DFT results

r2SCAN+SOC gives electrons in Zr2TiO6 [P42/mnm] a S (900 K, doping 1e+18 cm⁻³) of -854 μV/K, a S (900 K, doping 1e+19 cm⁻³) of -656 μV/K, a S (900 K, doping 1e+20 cm⁻³) of -457 μV/K and a S (900 K, doping 1e+21 cm⁻³) of -259 μV/K.